In5ZnY6 (Cmmm, No. 65) / r2SCAN / mean atoms-in-molecules (AIM) charge on Y 1.42 e / mean atoms-in-molecules (AIM) charge on Zn -1.19 e / mean atoms-in-molecules (AIM) charge on In -1.46 e
Cu4YGe2 (P42/mnm, No. 136) / r2SCAN / mean atoms-in-molecules (AIM) charge on Y 1.70 e / mean atoms-in-molecules (AIM) charge on Cu -0.07 e / mean atoms-in-molecules (AIM) charge on Ge -0.70 e
YBiPdSe3 (Cmcm) / r2SCAN+rVV10 / mean atoms-in-molecules (AIM) charge on Y 1.90 e / mean atoms-in-molecules (AIM) charge on Bi 0.97 e / mean atoms-in-molecules (AIM) charge on Pd -0.21 e / mean atoms-in-molecules (AIM) charge on Se -0.89 e
Zn8Ni4Mg (I4/mmm, No. 139) / r2SCAN / mean atoms-in-molecules (AIM) charge on Mg 1.61 e / mean atoms-in-molecules (AIM) charge on Ni -0.44 e / mean atoms-in-molecules (AIM) charge on Zn 0.02 e
SnFe3 (Pm-3m, No. 221) / r2SCAN / mean atoms-in-molecules (AIM) charge on Fe 0.06 e / mean atoms-in-molecules (AIM) charge on Sn -0.17 e
AgSO4 (P-1, No. 2) / r2SCAN / mean atoms-in-molecules (AIM) charge on Ag 1.15 e / mean atoms-in-molecules (AIM) charge on S 4.05 e / mean atoms-in-molecules (AIM) charge on O -1.30 e
IBrCl5 (C2, No. 5) / r2SCAN+rVV10 / mean atoms-in-molecules (AIM) charge on I 1.49 e / mean atoms-in-molecules (AIM) charge on Br 0.19 e / mean atoms-in-molecules (AIM) charge on Cl -0.34 e
GaTlI4 (P21/c, No. 14) / r2SCAN+rVV10 / mean atoms-in-molecules (AIM) charge on Tl 0.63 e / mean atoms-in-molecules (AIM) charge on Ga 1.04 e / mean atoms-in-molecules (AIM) charge on I -0.42 e
PdMn2O6 (P-31m, No. 162) / r2SCAN+U+rVV10 / mean atoms-in-molecules (AIM) charge on Mn 1.98 e / mean atoms-in-molecules (AIM) charge on Pd 1.49 e / mean atoms-in-molecules (AIM) charge on O -0.91 e
IrNi3Sb8 (P2/m, No. 10) / r2SCAN / mean atoms-in-molecules (AIM) charge on Ni -0.29 e / mean atoms-in-molecules (AIM) charge on Ir -0.91 e / mean atoms-in-molecules (AIM) charge on Sb 0.22 e
Ba2CdO2Br2 (C2/m) / r2SCAN+rVV10 / mean atoms-in-molecules (AIM) charge on Ba 1.54 e / mean atoms-in-molecules (AIM) charge on Cd 1.09 e / mean atoms-in-molecules (AIM) charge on O -1.31 e / mean atoms-in-molecules (AIM) charge on Br -0.78 e
NbTaTi2 (P4/mmm, No. 123) / r2SCAN / mean atoms-in-molecules (AIM) charge on Ti 0.82 e / mean atoms-in-molecules (AIM) charge on Ta -0.95 e / mean atoms-in-molecules (AIM) charge on Nb -0.68 e